DFT results

Compound; Symmetry; Theory; E(VB) − E(VB−1) [eV]
Bi2Ba6SbN; P21/c, #14; r2SCAN+rVV10; 0.00
Na2TlGaBr4; P2/m; r2SCAN+rVV10; 0.43
Cs2CeSnSe4; P2/m; r2SCAN+rVV10; 1.05
C18H26F12HgN2P2S2; P-1, #2; r2SCAN+rVV10; 0.16
paraelectric hexagonal GaYO3; -; DFT-r2SCAN; 0.33
C6H11I3N2; P-1, #2; r2SCAN+rVV10; 0.00
C7H7IO; Pca21, #29; r2SCAN+rVV10; 0.00
C3H9N3O3; P-1, #2; r2SCAN+rVV10; 0.00